Computed values

formula, space group, method, D_calc [g cm⁻³], energy above the lowest-energy combination of other phases [meV/atom], energy of cohesion [eV/atom]
InOsO4, P2/c, r2SCAN, 8.65, 22, 5.03